First-principles data

VWRhNi (space group Pmmm, #47), cell parameters taken from VWRhPt / MACE-MPA-0 (machine-learned potential) / frequency of the lowest Γ-point optical mode (negative values denote imaginary frequencies) 80.22 cm-1
gallium tantalate (GaTaO4) (space group Cmmm, #65) / PET-OMat-S (machine-learned potential) / frequency of the lowest Γ-point optical mode (negative values denote imaginary frequencies) 76.44 cm-1 / isotropic average of the lattice thermal conductivity tensor at room temperature 10.81 W/mK / orientation-averaged phonon thermal conductivity at room temperature for isotopically pure material 10.84 W/mK
GeGaAsS (space group P3m1) / rev-vdW-DF2 / frequency of the lowest Γ-point optical mode (negative values denote imaginary frequencies) 57.21 cm-1
ordered Ba0.2Ca0.8O (space group C2/m, #12) / rigid-ion Morse (force field) / frequency of the lowest Γ-point optical mode (negative values denote imaginary frequencies) 98.90 cm-1
Mo2Ru2CN (space group Pm, #6) / PBEsol / frequency of the lowest Γ-point optical mode (negative values denote imaginary frequencies) 137.0 cm-1 / electron-phonon coupling strength λ 0.530 / electron MFP at room temperature 4.129 nm
GeSi5 (space group I-4m2, #119), -2% uniaxial strain parallel to [110] / r2SCAN / frequency of the lowest Γ-point optical mode (negative values denote imaginary frequencies) 122.6 cm-1 / isotropic average of the lattice thermal conductivity tensor at room temperature 69.53 W/mK / lattice thermal conductivity κ⊥ (normal to c) at room temperature 75.99 W/mK / orientation-averaged phonon thermal conductivity at room temperature for isotopically pure material 77.40 W/mK
Hf2GaN (space group P63/mmc, #194) / r2SCAN / frequency of the lowest Γ-point optical mode (negative values denote imaginary frequencies) 58.56 cm-1
YGaF6 (space group Fm-3m, #225), (001) in-plane biaxial strain of -2% / PBEsol / frequency of the lowest Γ-point optical mode (negative values denote imaginary frequencies) -90.43 cm-1 / mean high-frequency relative permittivity 2.078 / directionally averaged long-wavelength refractive index 1.442 / extraordinary minus ordinary refractive index 0.004